First-principles data

When a free-standing 0.64 nm thick (100) film of TiN (titanium nitride) in Fm-3m (3 atomic planes, ordered array of 5.6 O adatoms per nm² on the upper surface, at 300 K, current flow in the [011] direction) is calculated with RPBE on rescaled r2SCAN geometries (remark: not checked against measurements; partly reconstructed from the ideal cut), the ballistic conductance per width is 6.30 G₀/nm, the ballistic conductance per cross-sectional area is 0.762 ×10¹⁵ S/m², the ratio to the bulk's ballistic conductance per area is 0.620, the ratio to the bulk's conductivity (at the same constant relaxation time) is 0.501 and the ratio to the clean film's ballistic conductance (along the same crystal direction) is 0.655.
We ran PBEsol on rescaled r2SCAN geometries on O trapped at a vacancy in Rh (rhodium metal) in Fm-3m (equilibrated vacancies, P_H2O = P_H2 = 1 bar, provided no compound phase forms) (remark: not checked against measurements) and found that its log10 of the solubility in O atoms per host atom (100 °C) is -56.3, its log10 of the solubility in O atoms per host atom (400 °C) is -31.7 and its log10 of the solubility in O atoms per host atom (800 °C) is -20.2.